Computed values

## niobium tungsten telluride NbWTe₄ (P6̄m2, #187), +1.2% axial strain in the [11̄00] direction
rev-vdW-DF2 results
density of states within about 0.2 eV of the Fermi energy: 0.570 states/eV per atom
energy relative to the unstrained structure: 1.012 meV atom⁻¹
uniaxial stress (tension positive): 1.182 GPa

## Pt6Si2Ge (P-6), +5.4% shear strain between [0001] and [11-20]
GGA-PBEsol results
average nearest-neighbour interatomic distance: 2.454 Å
minimum distance from Ge to its nearest neighbors: 2.423 Å
largest Ge–ligand distance in the first coordination shell: 2.427 Å

## Ca6SnGeO2 (P4/mmm), -1.2% biaxial strain in the (001) plane
PBE+D3(BJ) results
computed band-gap energy: 0.00 eV

## Mg-Fe-Rh-Cu compound Mg₇FeRh₃Cu₃ (P6₃/mmc, #194)
GGA-PBE results
cell parameter a: 8.204 Å
cell length c: 8.026 Å